Within DFT-r2SCAN, monoclinic W2Mo3 (space group C2/m, monoclinic) is found to have a W-site bond length averaged over the 14 nearest neighbours of 2.920 Å.
Within DFT-r2SCAN, monoclinic Hf5Ti3W6 (space group Pm, monoclinic) is found to have a W-site bond length averaged over the 14 nearest neighbours of 3.043 Å.